First-principles data

With LDA, we obtain for Al2In3Ti3 (space group P-62m) a formation energy of -0.26 eV atom⁻¹. With AM05, we obtain for Cl4CuLi3 (space group I-42m) (remark: doubtful: it includes the strain energy of another functional's geometry) a formation energy of -1.42 eV atom⁻¹. With GGA-PBEsol, we obtain for Be2S4TeZn3 (space group R3m) a formation energy of -0.74 eV atom⁻¹. With HSE, we obtain for Nb2NiO6 (space group C2/m) a formation energy of -2.43 eV atom⁻¹. Calculations on C3Nb2W (space group Amm2) with r²SCAN yield a formation energy of -0.23 eV atom⁻¹. Calculations on B2Se2ClF (space group Amm2) with r2SCAN+D4 yield a formation energy of -0.96 eV atom⁻¹. Calculations on Cd2MgO5Zn2 (space group Imm2) with WC yield a formation energy of -1.54 eV atom⁻¹. Calculations on BaBiBO4 (space group C2/m) with SevenNet-l3i5 (machine-learned potential) yield a formation energy of -2.21 eV atom⁻¹. With PET-MAD-S 1.6 (machine-learned potential), we obtain for Zn2Cd3SSe4 (space group Imm2) a formation energy of -0.81 eV atom⁻¹. With BLYP, we obtain for LaMgPt (space group P4/nmm) (remark: doubtful: it includes the strain energy of another functional's geometry) a formation energy of -0.99 eV atom⁻¹. Calculations on B4FeW (space group Immm) with RPA@PBEsol (remark: doubtful: it includes the strain energy of another functional's geometry) yield a formation energy of -0.05 eV atom⁻¹. With PET-MAD-S 1.6 (machine-learned potential), we obtain for Sc2ZnZr (space group P4/mmm) a formation energy of -0.21 eV atom⁻¹.